First-principles data

4H-SiC in P63mc, #186, point defect C_i, 4H polytype, charge 0, spin 1, about Cs symmetry, nucleus: C with 4 Si at 1.85 to 1.91 Å, 3.75 Å from the atom with the most spin, mean of 4 alike
functional: DD-PBE0 on HSE06 geometries
¹³C Fermi contact term a: 17.4 MHz
¹³C anisotropic hyperfine parameter b (A∥ = a + 2b): 1.58 MHz
local spin population from Voronoi analysis: 0.033 electrons